DFT results

DFT (LDA) predicts that a sheet of BiSbTe3 has a VBM depth below vacuum of 5.45 eV.
DFT-PBEsol gives ordered Ge0.75Si0.25 [No. 8] a formation energy per atom of 0.03 eV atom⁻¹.
DFT-PBEsol predicts that a neutral Al-on-Hf antisite (14-fold site) in Hf3Zr3Al2N2 [Amm2] (30-atom cell, from the pure elements) has a defect formation enthalpy ΔHf of 1.60 eV.
RPBE gives the ordered CdS0.2Se0.8(11-20) surface [No. 160] (6.5 Å film) a computed lowest direct bandgap of 1.779 eV.
HSE06@PBE gives an isolated sheet of ordered MoS0.5Se1.5 [No. 11] (1 layer) a computed lowest direct bandgap of 2.137 eV.
r²SCAN+rVV10 predicts that a substitutional Fe impurity at the Co site (FeCo) (site 2 of 3) in Li4Co3OF8 [No. 8] (1 in 9) has a M_tot per cell of 28 Bohr magnetons and a maximum spin magnetic moment on a single atom of 3.533 Bohr magnetons.
DFT-PBE predicts that the LaY(10-10) surface [No. 194] (6.4 Å film) has a mean nearest-neighbour distance of 3.451 angstrom, a distance between the top and bottom atomic planes of the slab of 5.165 angstrom and a minimum distance between any two atoms of 3.406 angstrom.
PBE+D2 gives InAlS3 [R32] (remark: doubtful: it includes the strain energy of another functional's geometry) a formation energy per atom of -0.76 eV atom⁻¹.